First-principles data

compound, symmetry, system, method, remark, result
C, Fd-3m, "Rh on C's site, charge +1", r²SCAN, -, distance from Rh to C (the 4 nearest C) 1.82 Å; stretching force constant between Rh and C (the 4 nearest C) 28.8 eV/Å²
"near-interfacial V_O in an amorphous Al2O3/InGaZn4O7 bilayer, both layers amorphous", -, "0.2 Å into the amorphous Al2O3 from interface 1, total charge +2, reaction: H in the O vacancy + H on a nearby anion → the vacancy + H2", r²SCAN, "one path at one site in one model; only H's modes are counted, with one too many at the saddle; not checked against measurements", zero-point correction to the forward barrier (with hydrogen) -0.110 eV; zero-point correction to the forward barrier (with deuterium) -0.078 eV; zero-point correction to the reverse barrier (with hydrogen) 0.004 eV; zero-point correction to the reverse barrier (with deuterium) 0.003 eV; zero-point correction to the reaction energy (with hydrogen) -0.114 eV; zero-point correction to the reaction energy (with deuterium) -0.080 eV
H adatom on the Mo(110) surface with an initial O areal density of 14.3 nm⁻², -, 1.12 nm² cell, rev-vdW-DF2, "this method missed its lab check on clean surfaces; the layer rearranges into a higher form than its reference, and a lower one may exist; an adsorbed atom has sunk below the surface; the search may have missed a lower arrangement of the layer", formation energy (against H2(g)) 1.04 eV; change in adsorption energy from the clean surface (positive if weaker) 1.75 eV
rock-salt MgO, -, "Au incorporated on the Mg sublattice, charge -1, no free-carrier scattering, 1e20 defects/cm³", PBEsol (partly with r2SCAN force constants) + T-matrix and Boltzmann transport, the same calculation in r2SCAN missed its lab check on dopants that give free carriers; the defect's scattering is probably a little low; may not be converged in the phonon mesh, lattice thermal conductivity at 300 K (with only the defect's force-constant change) 40.2 W/(m K)
CH3CH(CH3)NCHCHNC(CH2)CH3* dissociation to CH3CH(CH3)NCHCHNC(CH)CH3* + H* on the CoAl(110) surface exposing both Al and Co, -, -, harmonic transition-state theory on RPBE//rev-vdW-DF2, the program warned about an electronic state, "log10 of the forward rate constant in s⁻¹ (200 °C) 11.2; log10 of the forward rate constant in s⁻¹ (300 °C) 11.6; log10 of the forward rate constant in s⁻¹ (400 °C) 11.9; log10 of the backward rate constant in s⁻¹ (300 °C, per site at unit coverages) 7.8; log10 of the reaction probability per collision from the gas (300 °C) 0.0"
Si–Cl bond cleavage by OH⁻ in aqueous solution in the Si(OSiH3)2(OH)-Cl cluster model of SiO2 with residual Cl, -, "3 further explicit waters, etchant at 1 mol/L, direct path with no adduct", ωB97M-V/SMD//B3LYP-D4, this method missed its lab check, gas-phase electronic part of the Gibbs energy barrier at 25 °C 64.5 kJ/mol; continuum solvation part of the Gibbs energy barrier at 25 °C -28.9 kJ/mol; zero-point part of the Gibbs energy barrier at 25 °C 2.8 kJ/mol; thermal enthalpy part of the Gibbs energy barrier at 25 °C -4.8 kJ/mol; entropic (-TΔS) part of the Gibbs energy barrier at 25 °C 12.3 kJ/mol
Cu on S's site in free-standing monolayer 2H-MoS2, -, -, r2SCAN+rVV10, such values missed their lab check, transition level above valence band (+1/0) 0.53 eV; transition level below conduction band (+1/0) 1.24 eV; transition level relative to the vacuum level (+1/0) -5.63 eV; transition level above valence band (0/-1) 1.50 eV; transition level below conduction band (0/-1) 0.27 eV; transition level relative to the vacuum level (0/-1) -4.66 eV
fivefold site on the (100) surface of ScF3, -, "reaction Sc* + 3 F* + Hacac(g) → Sc vacancy + ScF2(acac)(g) + HF(g) at a top Sc atom (originally bonded to 5 F), 1.62 nm² cell", r2SCAN+rVV10, this method missed its lab check on which materials etch; the vacancy's form may be peculiar to r2SCAN+rVV10, overall reaction energy per atom removed 4.51 eV
beta-Ga2O3, -, "N interstitial defect, charge +2, spin 1/2, about C1 symmetry, nucleus: Ga with 3 O at 1.79 to 1.82 Å and 1 N at 1.98 Å, 1.98 Å from the atom with the most spin", HSE06, -, quadrupole coupling eQVzz/h of ⁶⁹Ga 58.0 MHz; field-gradient asymmetry η 0.12; net spin on the atom (in its Voronoi cell) -0.001 electrons; net s spin on the atom (in its PAW sphere) -0.003 electrons; net p spin on the atom (in its PAW sphere) -0.007 electrons; net d spin on the atom (in its PAW sphere) 0.002 electrons
HfZrO4, "Pc, no. 7", "O-O pair (O_i–O_i), polar orthorhombic phase, Hf and Zr in alternate (001) planes, charge +1, spin 1/2, about C1 symmetry, nucleus: O with 1 O at 1.32 Å, 1 Zr at 2.18 Å and 1 Hf at 2.19 Å, part of the defect and with the most spin", PBEsol on HSE06 geometries, this charge is never the stable one, isotropic ¹⁷O hyperfine coupling a -19.9 MHz; axial ¹⁷O hyperfine coupling b (A∥ = a + 2b) -71.3 MHz; net spin on the atom (in its Voronoi cell) 0.402 electrons
gaseous ZrCp(NMe2)2⁺, -, "singlet, cation of: (cyclopentadienyl)bis(dimethylamido)zirconium", ωB97X-D3(BJ), -, N-Zr-N angle 111 degrees
2H-AlN, -, Mn interstitial defect, HSE06, -, "distance from the Mn atom to its nearest neighbour, N (charge +3) 1.96 Å; distance from the Mn atom to its nearest neighbour, N (charge +2) 1.99 Å; distance from the Mn atom to its nearest neighbour, N (charge +1) 2.12 Å; distance from the Mn atom to its nearest neighbour, N (charge 0) 2.05 Å; distance from the Mn atom to its nearest neighbour, N (charge -1) 2.06 Å"
CH2NC adsorbed on Si-terminated IrSi(011) (axes b < a < c), -, -, rev-vdW-DF2, -, shortest bond from adsorbate C to surface Ir 2.01 Å; shortest bond from adsorbate C to surface Si 1.94 Å; longest C-N bond length within the adsorbate 1.46 Å; C-H bond length within the adsorbate 1.10 Å
bare Ru(0001) surface, -, "reaction HfCp(NMe2)3 → C11H22HfN3* + H* (by C-H scission; HfCp(NMe2)3 = (cyclopentadienyl)tris(dimethylamido)hafnium) at a full inhibitor layer of ethanethiol (bound by EtSH → C2H5S* + ½ H2; 6.3 per nm²), 1.57 nm² cell", r2SCAN+rVV10, an unconfirmed saddle, Bader charge of the reacting Ru atom at the transition state 0.11 e; Bader charge of the reacting C atom at the transition state 0.43 e; Bader charge of the reacting H atom at the transition state -0.11 e
Sr3Hg2, "P4/mbm, no. 127", r2SCAN structure, r2SCAN + Boltzmann transport with a constant relaxation time, "this method missed its lab check on Hall coefficients for a constant mean free path; a lower, magnetic state may exist; the mean Hall coefficient's sign depends on the scattering that is assumed", ordinary weak-field Hall coefficient at 295 K (negative if electron-like) (field along a) 0.394 ×10⁻¹⁰ m³/C; ordinary weak-field Hall coefficient at 295 K (negative if electron-like) (field along c) 1.45 ×10⁻¹⁰ m³/C; ordinary weak-field Hall coefficient at 295 K (negative if electron-like) (averaged over directions) 0.746 ×10⁻¹⁰ m³/C
gaseous VI, -, name: vanadium monoiodide, binary-encounter-Bethe (BEB) theory on Hartree-Fock orbitals with an ωB97M-V threshold, not checked against measurements; its ionization threshold is unsure; Hartree-Fock's electronic state may differ from DFT's, total electron-impact ionization cross section at 8 eV 0.147 Å²; total electron-impact ionization cross section at 10 eV 0.814 Å²; total electron-impact ionization cross section at 12 eV 2.26 Å²; total electron-impact ionization cross section at 15 eV 4.27 Å²; total electron-impact ionization cross section at 20 eV 6.65 Å²; total electron-impact ionization cross section at 30 eV 8.98 Å²